With r2SCAN+rVV10, we obtain for orthorhombic Na$_2$WSe$_4$ (Pnma) a cell volume per atom of 28.8 A^3/atom.